isolated slab with 6 metal-atom layers built from bulk P42/nmc ZrO2 in the (101) orientation, Miller indices referred to the 3.6 × 3.6 × 5.2 Å cell, unpassivated, 1 Hf_Zr per 45 Å² surface cell, dopants in the outermost cation layer by r2SCAN on r2SCAN+rVV10 geometries (remark: the same calculation in r2SCAN+rVV10 missed its lab check) -> segregation energy from the film's middle (negative if favorable) 0.104 eV per Hf